DFT results

compound	method	remark	shortest Al–Mo bond length between adsorbate and surface [angstrom]	shortest H–Mo bond length between adsorbate and surface [angstrom]	d(Al–Cl) in the adsorbate [angstrom]	d(Al–H) in the adsorbate [angstrom]
AlHCl/Mo(110)	rev-vdW-DF2	some starts fell apart, so it may be short-lived	2.58	1.82	2.11	1.80